Calculations on a (010)-oriented Sc3AlN4 surface (space group No. 59) (thickness t = 11.1 Å) with HSE06 yield a specific surface energy of 1.18 J m-2. With PBEsol, we obtain for a (001)-oriented CsO3 surface (space group No. 14) (thickness t = 3.9 Å) a specific surface energy of 0.10 J m-2. Calculations on the (100) surface of Rb2CaCl2I2 (space group I4/mmm) (10.6 Å film) with PBEsol yield a specific surface energy of 0.19 J m-2. With PBEsol, we obtain for a (111)-oriented L12 YbIn3 surface (thickness t = 13.2 Å) a specific surface energy of 0.84 J m-2. Calculations on a (100)-oriented perovskite CaFeO3 surface (space group No. 62) (thickness t = 7.9 Å) with r2SCAN yield a specific surface energy of 1.01 J m-2. Calculations on a (110)-oriented HfTa3WC5 surface (space group No. 107) (thickness t = 4.5 Å) with HSE06 (remark: doubtful: it includes the strain energy of another functional's geometry) yield a specific surface energy of 1.76 J m-2. With PBEsol, we obtain for a (100)-oriented BaAl2S4 surface (space group No. 97) (thickness t = 3.8 Å) a specific surface energy of 0.27 J m-2. With WC, we obtain for a (100)-oriented TiPtNiZn surface (space group No. 119) (thickness t = 7.6 Å) (remark: doubtful: it includes the strain energy of another functional's geometry) a specific surface energy of 2.41 J m-2. With PBEsol, we obtain for a (101)-oriented CuSn4 surface (space group No. 125) (thickness t = 4.3 Å) a specific surface energy of 0.52 J m-2. Calculations on the (110) surface of Ti4RuCoCu2 (space group P4mm) (10.8 Å film) with r2SCAN (remark: doubtful: it includes the strain energy of another functional's geometry) yield a specific surface energy of 2.04 J m-2. Calculations on a (11-20)-oriented Co3Al4 surface (space group No. 160) (thickness t = 5.4 Å) with HSE06 (remark: doubtful: it includes the strain energy of another functional's geometry) yield a specific surface energy of 1.44 J m-2. Calculations on the (001) surface of Ti5TaRu6 (space group Immm) (19.5 Å film) with HISS (remark: doubtful: it includes the strain energy of another functional's geometry) yield a specific surface energy of 3.06 J m-2. Calculations on a (001)-oriented TiMnO4 surface (space group No. 13) (thickness t = 9.7 Å) with r2SCAN (remark: not the ground state) yield a specific surface energy of 1.45 J m-2. With HSE06, we obtain for a (100)-oriented Rb2AgBiCl6 surface (space group No. 87) (thickness t = 11.0 Å) a specific surface energy of 0.17 J m-2. With r²SCAN+SOC, we obtain for a (100)-oriented MgCd2Hg2Te5 surface (space group No. 44) (thickness t = 9.2 Å) (remark: doubtful: it includes the strain energy of another functional's geometry) a specific surface energy of 0.23 J m-2. With PBEsol, we obtain for a (100)-oriented MgHg2Se3 surface (space group No. 44) (thickness t = 6.5 Å) a specific surface energy of 0.32 J m-2. Calculations on a (010)-oriented monoclinic Ba2BiSbO6 surface (thickness t = 12.0 Å) with BEEF-vdW (remark: doubtful: it includes the strain energy of another functional's geometry) yield a specific surface energy of 0.90 J m-2. Calculations on a (11-20)-oriented TiNb2N3 surface (space group No. 187) (thickness t = 7.3 Å) with r2SCAN yield a specific surface energy of 2.89 J m-2. With PET-MAD-S 1.6 (machine-learned potential), we obtain for a (10-10)-oriented KAg2 surface (space group No. 194) (thickness t = 5.0 Å) a specific surface energy of 0.34 J m-2. Calculations on a (110)-oriented ZrRuIrAl surface (space group No. 216) (thickness t = 8.8 Å) with LDA (remark: doubtful: it includes the strain energy of another functional's geometry) yield a specific surface energy of 2.59 J m-2. With r²SCAN+rVV10, we obtain for a (110)-oriented AgCu5Zn4 surface (space group No. 123) (thickness t = 8.3 Å) (remark: doubtful: the cells may differ in a second way, such as a distortion that only some of them made, so their differences needn't come from the stated change) a specific surface energy of 1.53 J m-2. With r2SCAN, we obtain for a (010)-oriented NbCoGe surface (space group No. 62) (thickness t = 7.4 Å) a specific surface energy of 2.62 J m-2. With r2SCAN, we obtain for a (110)-oriented L10 PdCd surface (thickness t = 10.6 Å) a specific surface energy of 1.14 J m-2. Calculations on a (11-20)-oriented NaBC surface (space group No. 194) (thickness t = 5.6 Å) with LDA (remark: doubtful: it includes the strain energy of another functional's geometry) yield a specific surface energy of 1.73 J m-2. Calculations on a (110)-oriented InBN2 surface (space group No. 122) (thickness t = 4.8 Å) with LDA (remark: doubtful: it includes the strain energy of another functional's geometry) yield a specific surface energy of 1.48 J m-2. With HSE06, we obtain for a (11-20)-oriented RbCdIrCl6 surface (space group No. 149) (thickness t = 13.0 Å) a specific surface energy of 0.34 J m-2. With optB88-vdW, we obtain for a (001)-oriented HfTaGe surface (space group No. 129) (thickness t = 14.8 Å) (remark: doubtful: it includes the strain energy of another functional's geometry) a specific surface energy of 2.32 J m-2. With HSE12s, we obtain for the (111) surface of Rh3Ga (space group Pm-3m) (6.6 Å film) (remark: doubtful: it includes the strain energy of another functional's geometry) a specific surface energy of 1.60 J m-2. Calculations on the (100) surface of Sc2BiO (space group P4/nmm) (10.5 Å film) with LDA (remark: doubtful: it includes the strain energy of another functional's geometry) yield a specific surface energy of 1.21 J m-2. With r2SCAN, we obtain for the (11-20) surface of ScPbIO6 (space group P312) (5.4 Å film) a specific surface energy of 1.07 J m-2. Calculations on a (111)-oriented L12 TiIr3 surface (thickness t = 6.6 Å) with r2SCAN yield a specific surface energy of 2.73 J m-2. Calculations on a (11-20)-oriented LaScO3 surface (space group No. 187) (thickness t = 14.8 Å) with PBEsol yield a specific surface energy of 1.67 J m-2.